According to DD-PBE0 on HSE06 geometries, Ta on Si's site in diamond cubic Si in Fd-3m (charge 0, spin 1/2, about D2d symmetry, nucleus: Si with 4 Si at 2.35 to 2.36 Å, 7.71 Å from the atom with the most spin, mean of 8 alike) has a Voronoi atomic spin population ρ of 0.001 electrons. According to HSE06 hybrid DFT, F incorporated on the C sublattice in 4H-SiC in P63mc, hexagonal (4H polytype, charge 0, spin 1/2, on the quasi-cubic site of C, about Cs symmetry, nucleus: Si with 4 C at 1.88 to 1.89 Å, 2.87 Å from the atom with the most spin, mean of 2 alike) has a Voronoi atomic spin population ρ of 0.008 electrons, a s contribution to the site's PAW-sphere spin magnetisation of 0.002 electrons and a PAW-sphere p spin population of the atom of 0.002 electrons. According to PBEsol on HSE06 geometries, the complex formed by antisite O on the N sublattice and a vacant Si site in sinoite (Si2N2O) (charge 0, spin 1/2, about C1 symmetry, nucleus: Si with 1 O at 1.62 Å and 3 N at 1.70 to 1.89 Å, 3.08 Å from the atom with the most spin) has a Voronoi atomic spin population ρ of 0.020 electrons. At the PBEsol on HSE06 geometries level, the complex formed by Al incorporated on the Hf sublattice and the H interstitial in m-HfO2 (charge +1, spin 1/2, about C1 symmetry, nucleus: Hf with 7 O at 2.01 to 2.29 Å, 2.13 Å from the atom with the most spin) (remark: a lower, rearranged state exists) shows a Voronoi atomic spin population ρ of -0.009 electrons. According to PBEsol on HSE06 geometries, the complex formed by antisite Si on the N sublattice and a vacant N site in β-Si3N4 in P63/m, hexagonal (charge -3, spin 1/2, on the N site with 3 Si at a mean 1.74 Å and the N site with 3 Si at a mean 1.74 Å, about C1 symmetry, nucleus: Si with 4 N at 1.71 to 1.75 Å, 3.23 Å from the atom with the most spin) has a Voronoi atomic spin population ρ of 0.017 electrons. At the r2SCAN on HSE06 geometries level, Co on Ga's site in InGaZnO4 in P2/m (Ga and Zn ordered in rows, charge +1, spin 3/2, about Cs symmetry, nucleus: Zn with 4 O at 1.97 to 2.01 Å, 3.36 Å from the atom with the most spin, mean of 2 alike) (remark: the ground state is unsure) shows a Voronoi atomic spin population ρ of 0.011 electrons. According to HSE06 hybrid DFT, the complex formed by a vacant Si site and the H interstitial in zincblende Si0.5Ge0.5 (an ordered alloy, charge -1, spin 1, about C3v symmetry, nucleus: Si with 4 Ge at 2.40 Å, 2.4 Å from the atom with the most spin, mean of 3 alike) has a Voronoi atomic spin population ρ of 0.026 electrons, a PAW-sphere p spin population of the atom of 0.004 electrons and an integrated d spin density inside the atomic PAW sphere of 0.002 electrons. At the r2SCAN on HSE06 geometries level, the complex formed by Mg incorporated on the Si sublattice and P incorporated on the Si sublattice in alpha-quartz SiO2 (charge 0, spin 1/2, about C1 symmetry, nucleus: Si with 4 O at 1.60 to 1.65 Å, 1.65 Å from the atom with the most spin) (remark: HSE06, which gave the structure, may spread the hole too far) shows a Voronoi atomic spin population ρ of -0.006 electrons. At the DD-PBE0 on HSE06 geometries level, the complex formed by the H interstitial and the H interstitial in m-ZrO2 (charge +1, spin 1/2, about C1 symmetry, nucleus: Zr with 7 O at 2.05 to 2.29 Å, 3.32 Å from the atom with the most spin) (remark: this charge is never the stable one) shows a Voronoi atomic spin population ρ of 0.048 electrons. According to DD-PBE0 on HSE06 geometries, a vacancy of Ga in zinc-blende GaP in F-43m (charge -1, spin 1, about C3v symmetry, nucleus: Ga with 4 P at 2.36 to 2.37 Å, 4.61 Å from the atom with the most spin, mean of 3 alike) has a Voronoi atomic spin population ρ of -0.001 electrons.